Calculated properties

Al8As7Sb [Pm], neutral antisite aluminum on the arsenic sublattice (site 6 of 7), supercell size: 32 atoms; LDA (remark: doubtful); net spin magnetic moment per cell 0.269 μ_B; largest local magnetic moment (spin contribution) 0.021 μ_B